Relaxed structures from a DFT study of interstitial F at the perfect screw dislocation in Si (Fd-3m)

They can include metastable forms and reference structures, such as a clean host or a free molecule. Learned potentials proposed many of the starting structures, and made any amorphous part.

The defect in the dipole's cell (FSi576, net moment 1 μB), relaxed in r2SCAN:
577
Lattice="20.3435 -18.8596 1.9249 19.8426 18.8596 -1.9245 0 0 15.3992" pbc="T T T"
Si 28.891 9.816 -0.961
Si 13.284 8.964 -0.689
Si 26.659 9.069 -0.733
Si 13.279 6.609 -0.624
Si 15.502 9.774 -0.552
Si 24.412 13.013 -0.579
Si 17.764 5.876 -0.458
Si 24.441 5.927 -0.529
Si 19.974 9.04 -0.493
Si 22.195 9.846 -0.536
Si 15.501 12.133 -0.522
Si 22.19 12.204 -0.486
Si 19.982 6.683 -0.448
Si 17.72 12.935 -0.446
Si 17.792 3.522 -0.316
Si 17.697 15.29 -0.318
Si 19.909 16.106 -0.295
Si 19.85 18.458 -0.051
Si 15.736 0.362 -0.024
Si 22.317 0.414 -0.037
Si 39.056 0.386 0.006
Si 13.571 -0.454 0.05
Si 5.598 0.443 0.079
Si 24.657 -3.499 0.408
Si 13.504 -2.812 0.361
Si 5.486 2.787 0.356
Si 34.513 3.466 0.371
Si 26.885 -2.696 0.548
Si 32.29 2.639 0.48
Si 11.319 -3.702 0.643
Si 7.718 3.509 0.607
Si 11.307 -6.021 0.716
Si 7.711 5.884 0.704
Si 29.14 -6.663 0.847
Si 30.018 6.664 0.836
Si 29.143 -9.029 0.922
Si 30.02 9.025 0.914
Si 9.055 -6.685 1.04
Si 9.925 9.017 0.972
Si 9.925 6.652 1.051
Si 31.351 -5.879 1.181
Si 27.767 3.621 1.205
Si 27.778 5.96 1.163
Si 12.16 9.764 1.188
Si 25.544 9.857 1.232
Si 31.337 -3.494 1.276
F 29.57 0.503 1.282
Si 14.411 5.841 1.346
Si 25.544 12.219 1.295
Si 6.764 -2.663 1.375
Si 12.205 2.677 1.351
Si 16.632 6.645 1.44
Si 23.323 6.708 1.405
Si 16.626 9.002 1.388
Si 23.318 9.066 1.371
Si 18.847 9.806 1.43
Si 14.376 12.917 1.389
Si 4.545 -3.484 1.495
Si 33.574 -2.795 1.522
Si 25.571 2.793 1.536
Si 14.426 3.484 1.494
Si 21.104 5.904 1.483
Si 18.839 12.162 1.471
Si 21.056 12.969 1.461
Si 10.287 -0.55 1.603
Si 18.917 2.735 1.641
Si 21.128 3.548 1.618
Si 21.029 15.323 1.599
Si 33.428 -0.452 1.785
Si 23.4 -0.375 1.942
Si 2.197 0.418 1.902
Si 12.406 0.353 1.884
Si 18.988 0.385 1.91
Si 25.588 0.445 1.888
Si 35.668 0.358 1.9
Si 16.782 -0.433 1.957
Si 6.679 -0.338 2.024
Si 19.156 -16.121 2.174
Si 21.367 -15.305 2.197
Si 21.288 -3.536 2.218
Si 16.833 -2.786 2.188
Si 35.644 2.702 2.25
Si 21.347 -12.95 2.33
Si 19.091 -6.699 2.34
Si 14.62 -3.59 2.291
Si 23.504 -2.722 2.271
Si 4.361 3.575 2.282
Si 16.877 -12.222 2.367
Si 23.566 -12.147 2.407
Si 16.874 -9.862 2.42
Si 23.566 -9.789 2.442
Si 19.096 -9.056 2.38
Si 14.631 -5.945 2.419
Si 21.311 -5.892 2.353
Si 14.652 -13.028 2.454
Si 25.79 -6.624 2.523
Si 10.155 -2.773 2.51
Si 31.156 3.476 2.545
Si 12.413 -9.093 2.617
Si 25.785 -8.981 2.582
Si 12.416 -6.744 2.627
Si 28.034 -3.479 2.609
Si 28.026 -5.853 2.715
Si 8.814 2.868 2.654
Si 31.146 5.842 2.69
Si 8.713 0.562 2.93
Si 28.892 9.827 2.893
Si 7.935 -5.866 3.031
Si 11.059 5.848 3.043
Si 32.504 -6.742 3.099
Si 28.909 2.896 3.099
Si 26.661 6.715 3.136
Si 26.661 9.072 3.128
Si 7.947 -3.497 3.151
Si 30.234 -2.745 3.24
Si 11.062 3.482 3.183
Si 13.285 6.631 3.228
Si 13.279 8.993 3.16
Si 24.44 5.932 3.327
Si 15.504 9.78 3.296
Si 22.192 9.84 3.31
Si 15.498 12.137 3.323
Si 24.408 13.002 3.26
Si 34.704 -3.585 3.441
Si 17.757 5.869 3.388
Si 19.976 6.677 3.397
Si 19.971 9.034 3.353
Si 22.187 12.197 3.359
Si 17.717 12.941 3.402
Si 36.919 -2.783 3.546
Si 3.395 -2.717 3.477
Si 15.566 2.696 3.476
Si 17.781 3.512 3.528
Si 24.455 3.578 3.461
Si 17.695 15.297 3.531
Si 22.244 2.768 3.565
Si 19.906 16.109 3.556
Si 3.245 -0.376 3.814
Si 36.865 -0.429 3.768
Si 15.607 0.354 3.832
Si 22.296 0.417 3.836
Si 39.075 0.385 3.824
Si 19.837 18.459 3.816
Si 13.382 -0.46 3.931
Si 20.106 -0.403 3.858
Si 26.652 -0.364 3.893
Si 5.409 0.437 3.894
Si 32.475 0.37 3.857
Si 28.651 0.764 3.91
Si 22.494 -16.092 4.096
Si 18.022 -15.347 4.129
Si 17.952 -3.57 4.129
Si 20.163 -2.755 4.11
Si 13.491 -2.804 4.209
Si 5.474 2.795 4.207
Si 34.519 3.487 4.241
Si 18.002 -12.991 4.271
Si 24.687 -12.931 4.334
Si 20.223 -12.182 4.264
Si 20.217 -9.825 4.307
Si 15.754 -6.728 4.331
Si 22.433 -6.663 4.305
Si 17.973 -5.925 4.258
Si 24.629 -3.497 4.267
Si 30.417 -0.594 4.346
Si 13.534 -12.246 4.429
Si 15.755 -9.085 4.361
Si 22.44 -9.021 4.352
Si 24.654 -5.858 4.407
Si 26.85 -2.695 4.413
Si 32.297 2.687 4.384
Si 26.91 -12.151 4.507
Si 13.536 -9.891 4.496
Si 26.911 -9.796 4.522
Si 11.259 -3.527 4.457
Si 7.659 3.684 4.493
Si 11.265 -5.902 4.551
Si 7.67 6.002 4.569
Si 29.149 -6.687 4.699
Si 30.009 6.654 4.684
Si 29.14 -9.046 4.768
Si 9.931 9.021 4.824
Si 30.018 9.016 4.759
Si 9.05 -6.669 4.897
Si 9.923 6.664 4.896
Si 31.403 -6.026 5.016
Si 27.776 5.936 5.043
Si 31.409 -3.706 5.096
Si 27.791 3.573 5.121
Si 12.164 9.763 5.064
Si 25.531 9.871 5.078
Si 25.53 12.226 5.147
Si 6.773 -2.695 5.195
Si 12.215 2.647 5.228
Si 14.41 5.829 5.192
Si 16.627 8.999 5.235
Si 23.312 9.069 5.221
Si 14.386 12.91 5.247
Si 4.551 -3.501 5.333
Si 14.434 3.467 5.346
Si 21.096 5.908 5.332
Si 16.631 6.64 5.289
Si 23.314 6.713 5.255
Si 18.848 9.806 5.277
Si 18.843 12.164 5.316
Si 21.063 12.973 5.308
Si 33.594 -2.806 5.375
Si 25.571 2.788 5.393
Si 21.04 15.33 5.444
Si 8.693 0.531 5.451
Si 18.906 2.737 5.487
Si 21.116 3.553 5.466
Si 6.573 -0.371 5.729
Si 33.669 -0.444 5.676
Si 18.972 0.385 5.734
Si 16.782 -0.435 5.76
Si 23.37 -0.376 5.817
Si 2.199 0.416 5.796
Si 25.554 0.444 5.764
Si 35.836 0.361 5.759
Si 12.303 0.323 5.877
Si 19.161 -16.125 6.015
Si 21.373 -15.315 6.041
Si 16.825 -2.785 6.029
Si 14.615 -3.594 6.135
Si 21.278 -3.537 6.073
Si 23.487 -2.72 6.133
Si 35.677 2.701 6.096
Si 4.357 3.573 6.136
Si 21.351 -12.959 6.177
Si 16.88 -12.214 6.221
Si 19.096 -9.054 6.233
Si 19.087 -6.698 6.194
Si 21.306 -5.892 6.207
Si 14.659 -13.017 6.318
Si 23.57 -12.158 6.257
Si 16.875 -9.857 6.273
Si 23.563 -9.802 6.291
Si 14.631 -5.949 6.259
Si 12.405 -9.089 6.439
Si 25.79 -9.024 6.425
Si 12.408 -6.732 6.429
Si 25.783 -6.663 6.367
Si 28.01 -3.529 6.442
Si 8.823 2.753 6.361
Si 31.116 3.474 6.417
Si 10.164 -2.883 6.503
Si 31.129 5.845 6.546
Si 28.011 -5.89 6.559
Si 28.888 9.82 6.738
Si 30.431 -0.658 6.79
Si 10.268 -0.577 6.78
Si 7.917 -5.862 6.889
Si 11.043 5.842 6.887
Si 32.513 -6.747 6.996
Si 7.916 -3.496 7.029
Si 30.267 -2.957 6.975
Si 28.905 2.735 7.02
Si 11.031 3.475 7.006
Si 26.637 6.756 6.967
Si 13.288 8.956 7.009
Si 26.648 9.097 6.97
Si 13.282 6.603 7.074
Si 15.506 9.769 7.146
Si 24.41 13.014 7.118
Si 17.762 5.877 7.24
Si 24.43 5.937 7.174
Si 19.98 6.685 7.25
Si 19.971 9.042 7.205
Si 22.193 9.848 7.162
Si 15.507 12.127 7.175
Si 22.187 12.206 7.212
Si 34.716 -3.594 7.293
Si 3.414 -2.717 7.318
Si 15.58 2.705 7.335
Si 24.442 3.582 7.305
Si 17.725 12.932 7.252
Si 36.927 -2.786 7.404
Si 22.229 2.772 7.412
Si 17.79 3.523 7.383
Si 17.705 15.286 7.381
Si 19.915 16.105 7.404
Si 32.446 0.315 7.588
Si 19.858 18.456 7.648
Si 13.572 -0.452 7.749
Si 3.372 -0.374 7.672
Si 20.046 -0.404 7.711
Si 26.65 -0.382 7.732
Si 36.897 -0.436 7.664
Si 15.737 0.364 7.674
Si 22.235 0.421 7.684
Si 39.079 0.388 7.696
Si 5.597 0.441 7.776
Si 22.489 -16.091 7.954
Si 18.042 -15.339 7.976
Si 17.938 -3.567 7.978
Si 20.147 -2.755 7.961
Si 28.781 0.518 7.966
Si 18.013 -12.985 8.118
Si 20.23 -12.18 8.11
Si 17.962 -5.924 8.109
Si 24.633 -3.512 8.108
Si 13.505 -2.811 8.06
Si 5.486 2.785 8.055
Si 34.526 3.47 8.077
Si 24.689 -12.932 8.193
Si 20.221 -9.825 8.155
Si 15.748 -9.084 8.212
Si 22.442 -9.023 8.2
Si 15.743 -6.727 8.183
Si 22.434 -6.667 8.153
Si 24.656 -5.869 8.249
Si 32.307 2.646 8.194
Si 13.519 -12.234 8.28
Si 13.52 -9.869 8.343
Si 11.32 -3.7 8.342
Si 26.853 -2.706 8.255
Si 7.718 3.506 8.307
Si 26.904 -12.135 8.405
Si 26.908 -9.786 8.4
Si 11.307 -6.019 8.415
Si 7.71 5.88 8.404
Si 29.15 -6.688 8.548
Si 30.011 6.674 8.533
Si 29.145 -9.049 8.623
Si 30.019 9.032 8.613
Si 9.055 -6.681 8.739
Si 9.928 9.007 8.675
Si 9.926 6.645 8.752
Si 31.38 -5.959 8.887
Si 27.756 3.676 8.902
Si 27.761 6.002 8.855
Si 12.168 9.736 8.897
Si 25.536 9.875 8.935
Si 31.386 -3.605 8.977
Si 14.411 5.843 9.049
Si 25.54 12.232 8.998
Si 6.763 -2.663 9.074
Si 12.205 2.678 9.052
Si 16.633 6.645 9.141
Si 23.315 6.716 9.107
Si 16.626 9.001 9.09
Si 23.314 9.073 9.073
Si 18.847 9.806 9.132
Si 14.387 12.902 9.092
Si 4.543 -3.483 9.194
Si 33.6 -2.816 9.224
Si 25.569 2.796 9.227
Si 14.426 3.485 9.196
Si 21.097 5.91 9.186
Si 18.839 12.162 9.174
Si 21.056 12.969 9.163
Si 10.288 -0.548 9.302
Si 18.91 2.737 9.344
Si 21.119 3.554 9.321
Si 21.029 15.323 9.302
Si 33.552 -0.465 9.495
Si 23.336 -0.381 9.637
Si 2.203 0.417 9.602
Si 12.408 0.354 9.585
Si 18.968 0.388 9.627
Si 25.505 0.437 9.568
Si 35.753 0.358 9.597
Si 16.769 -0.432 9.666
Si 6.676 -0.338 9.724
Si 19.163 -16.121 9.87
Si 21.372 -15.305 9.896
Si 21.275 -3.541 9.917
Si 16.83 -2.785 9.892
Si 35.667 2.703 9.947
Si 21.349 -12.95 10.029
Si 19.087 -6.701 10.04
Si 14.618 -3.589 9.992
Si 23.485 -2.724 9.968
Si 4.362 3.575 9.982
Si 16.881 -12.22 10.067
Si 23.567 -12.149 10.106
Si 16.874 -9.862 10.12
Si 23.565 -9.791 10.141
Si 19.096 -9.057 10.08
Si 14.63 -5.944 10.119
Si 21.305 -5.895 10.053
Si 14.658 -13.026 10.154
Si 25.79 -6.633 10.218
Si 10.156 -2.771 10.21
Si 31.158 3.49 10.232
Si 12.412 -9.09 10.316
Si 25.785 -8.988 10.28
Si 12.415 -6.741 10.327
Si 28.04 -3.504 10.285
Si 28.028 -5.872 10.406
Si 8.813 2.867 10.355
Si 31.153 5.854 10.381
Si 28.804 0.558 10.47
Si 8.711 0.561 10.63
Si 28.891 9.835 10.591
Si 7.934 -5.861 10.731
Si 28.912 2.869 10.741
Si 11.059 5.847 10.747
Si 32.523 -6.78 10.814
Si 26.651 6.74 10.828
Si 26.656 9.091 10.828
Si 7.947 -3.493 10.851
Si 30.27 -2.827 10.879
Si 11.061 3.481 10.885
Si 13.285 6.628 10.936
Si 13.28 8.988 10.874
Si 24.436 5.937 11.024
Si 15.505 9.777 11.001
Si 22.19 9.842 11.014
Si 15.499 12.133 11.032
Si 24.407 13.004 10.966
Si 34.721 -3.602 11.142
Si 24.451 3.58 11.148
Si 17.756 5.87 11.092
Si 19.975 6.68 11.102
Si 19.969 9.036 11.057
Si 22.186 12.199 11.062
Si 17.717 12.939 11.107
Si 36.931 -2.79 11.247
Si 3.395 -2.718 11.179
Si 15.565 2.697 11.179
Si 17.78 3.514 11.232
Si 17.694 15.296 11.239
Si 22.242 2.77 11.263
Si 19.905 16.108 11.261
Si 26.786 -0.337 11.434
Si 3.243 -0.377 11.518
Si 36.898 -0.436 11.48
Si 15.603 0.356 11.541
Si 22.295 0.42 11.547
Si 32.559 0.366 11.501
Si 39.097 0.385 11.531
Si 19.835 18.458 11.53
Si 13.379 -0.459 11.636
Si 20.104 -0.401 11.57
Si 5.407 0.437 11.597
Si 30.455 -0.588 11.656
Si 22.496 -16.093 11.796
Si 18.038 -15.342 11.828
Si 17.953 -3.569 11.831
Si 20.164 -2.753 11.813
Si 24.642 -3.488 11.949
Si 13.491 -2.803 11.91
Si 5.473 2.796 11.908
Si 34.533 3.491 11.933
Si 18.01 -12.986 11.97
Si 24.687 -12.931 12.034
Si 20.229 -12.178 11.963
Si 20.222 -9.821 12.006
Si 15.756 -6.725 12.031
Si 22.44 -6.658 12.002
Si 17.974 -5.923 11.958
Si 13.541 -12.239 12.125
Si 15.758 -9.082 12.061
Si 22.444 -9.017 12.051
Si 24.663 -5.851 12.099
Si 26.863 -2.667 12.067
Si 32.315 2.685 12.054
Si 26.91 -12.152 12.207
Si 13.539 -9.886 12.194
Si 26.911 -9.798 12.221
Si 11.259 -3.524 12.157
Si 7.658 3.685 12.194
Si 11.266 -5.898 12.251
Si 7.67 6.004 12.27
Si 29.149 -6.692 12.395
Si 30.021 6.666 12.371
Si 29.14 -9.049 12.468
Si 9.929 9.027 12.527
Si 30.02 9.026 12.454
Si 9.05 -6.663 12.596
Si 9.922 6.668 12.598
Si 31.405 -6.039 12.712
Si 27.783 3.579 12.738
Si 27.792 5.934 12.699
Si 31.415 -3.723 12.777
Si 12.158 9.778 12.772
Si 25.533 9.869 12.785
Si 6.773 -2.694 12.896
Si 12.214 2.647 12.93
Si 14.41 5.828 12.898
Si 16.627 8.999 12.94
Si 23.313 9.067 12.923
Si 25.532 12.225 12.852
Si 4.55 -3.499 13.037
Si 21.099 5.907 13.034
Si 16.631 6.64 12.993
Si 23.317 6.71 12.957
Si 18.848 9.807 12.981
Si 18.843 12.164 13.021
Si 14.379 12.915 12.95
Si 21.062 12.973 13.011
Si 33.597 -2.818 13.063
Si 25.58 2.795 13.073
Si 14.434 3.467 13.05
Si 21.039 15.33 13.148
Si 8.692 0.532 13.151
Si 18.911 2.736 13.189
Si 21.122 3.551 13.167
Si 33.673 -0.456 13.362
Si 6.572 -0.371 13.43
Si 18.98 0.385 13.445
Si 25.702 0.45 13.379
Si 16.787 -0.434 13.466
Si 23.475 -0.368 13.474
Si 2.198 0.416 13.504
Si 35.837 0.359 13.455
Si 12.299 0.323 13.58
Si 19.167 -16.125 13.718
Si 21.378 -15.313 13.743
Si 16.828 -2.784 13.731
Si 14.617 -3.593 13.836
Si 21.297 -3.527 13.77
Si 23.516 -2.712 13.823
Si 35.676 2.7 13.794
Si 4.358 3.575 13.838
Si 21.354 -12.957 13.878
Si 16.887 -12.209 13.918
Si 19.102 -9.048 13.932
Si 19.096 -6.691 13.893
Si 21.317 -5.884 13.905
Si 14.666 -13.011 14.013
Si 23.572 -12.154 13.957
Si 16.88 -9.852 13.972
Si 23.565 -9.798 13.99
Si 14.633 -5.946 13.959
Si 12.409 -9.084 14.137
Si 25.792 -9.017 14.123
Si 12.409 -6.728 14.128
Si 25.787 -6.655 14.061
Si 28.008 -3.508 14.105
Si 30.414 -0.62 14.07
Si 8.822 2.754 14.061
Si 31.147 3.509 14.09
Si 28.011 -5.873 14.247
Si 10.164 -2.883 14.203
Si 31.146 5.87 14.235
Si 10.266 -0.578 14.482
Si 7.917 -5.861 14.59
Si 30.251 -2.881 14.599
Si 28.91 2.844 14.628
Si 11.042 5.845 14.587
Si 32.5 -6.725 14.709
Si 7.916 -3.496 14.73
Si 11.03 3.477 14.706
Si 26.659 6.717 14.661
Si 34.702 -3.59 14.997
Si 3.413 -2.716 15.022
Si 15.583 2.703 15.035
Si 24.456 3.571 15
Si 36.913 -2.783 15.108
Si 22.244 2.765 15.108
Si 32.365 0.315 15.204
Si 28.829 0.577 15.212
Si 3.374 -0.373 15.377
Si 20.102 -0.401 15.401
Si 26.718 -0.368 15.425
Si 36.863 -0.433 15.379
Si 22.489 -16.09 15.658
Si 18.042 -15.338 15.676
Si 17.949 -3.562 15.677
Si 20.163 -2.752 15.658
Si 18.013 -12.984 15.818
Si 20.231 -12.178 15.81
Si 17.969 -5.918 15.807
Si 24.69 -12.929 15.894
Si 20.224 -9.822 15.855
Si 15.755 -9.077 15.911
Si 22.446 -9.017 15.899
Si 15.749 -6.721 15.882
Si 22.442 -6.659 15.852
Si 24.666 -5.859 15.947
Si 13.533 -12.219 15.975
Si 13.527 -9.857 16.041
Si 26.905 -12.128 16.106
Si 26.908 -9.776 16.1
